Computed values

Q: What does TM give for Al substituting for Ni in NbNi2Si2 (I4/mmm) (1 in 10)?
A: The average DOS within approximately ±0.4 eV of the Fermi level is 0.416 states/eV per atom.

Q: What does r2SCAN+SOC give for the Ru-Ni-Cu-Al compound RuNiCu$_4$Al$_6$ (P4mm)?
A: The average DOS within approximately ±0.4 eV of the Fermi level is 0.235 states/eV per atom.

Task: estimate the mTASK result for H$_{i}^{0}$ in CaPt$_3$B (calcium platinum boride) (P$\bar{6}$m2) (30-atom cell).
Answer: average DOS within approximately ±0.4 eV of the Fermi level 0.202 states/eV per atom

Task: estimate the DFT (r2SCAN) result for Sr substituting for Ba (4-fold site) in Ba5As2 (C2/c) (10% Sr).
Answer: average DOS within approximately ±0.4 eV of the Fermi level 0.834 states/eV per atom

Task: estimate the HSE12 result for the Ta-Ru-Co compound Ta$_2$Ru$_3$Co$_3$ (P4mm).
Answer: average DOS within approximately ±0.4 eV of the Fermi level 0.528 states/eV per atom

Task: estimate the DFT (r2SCAN) result for Ba2CaLaTe4 (P2/m).
Answer: average DOS within approximately ±0.4 eV of the Fermi level 0.355 states/eV per atom, modulus of rigidity (Hill average) 22.01 GPa, VRH Young's modulus 55.54 GPa, Poisson's ratio (Voigt–Reuss–Hill average) 0.262, speed of sound (longitudinal, polycrystalline) 3.603 km s⁻¹ and transverse acoustic velocity v$_T$ in polycrystalline form 2.047 km s⁻¹

Q: What does rev-vdW-DF2 give for Hf$_{La}$ in La-Pt-Bi compound La$_3$Pt$_3$Bi$_4$ (I$\bar{4}$3d) (16.7% Hf)?
A: The average DOS within approximately ±0.4 eV of the Fermi level is 0.720 states/eV per atom.

Task: estimate the DFT (LDA) result for Au substituting for Pd in WIr2Pd (P-6m2) (under +0.75% of biaxial strain in the (0001) plane, 25% Au).
Answer: average DOS within approximately ±0.4 eV of the Fermi level 0.627 states/eV per atom

Q: What does AM05 give for In$_3$S$_4$ (indium sulfide) (Cmmm)?
A: The average DOS within approximately ±0.4 eV of the Fermi level is 0.139 states/eV per atom.

Q: What does hybrid DFT (HSE06) give for the Ti-Nb compound TiNb$_{11}$ (P2/m)?
A: The average DOS within approximately ±0.4 eV of the Fermi level is 1.200 states/eV per atom.

Task: estimate the DFT (r2SCAN) result for O$_{N}$ (site 2 of 6) in TaW$_4$MoN$_6$ (tantalum tungsten molybdenum nitride) (P3m1) (1 in 24).
Answer: average DOS within approximately ±0.4 eV of the Fermi level 0.621 states/eV per atom

Task: estimate the r2SCAN+rVV10 result for a neutral Fe vacancy (site 2 of 4) in Fe15Si (Pm-3m) (32-atom cell).
Answer: average DOS within approximately ±0.4 eV of the Fermi level 0.615 states/eV per atom, spin polarization P close to the Fermi level -47.07 %, net μ$_{spin}$ per cell 75.95 μ_B and largest atomic spin magnetic moment 2.936 μ_B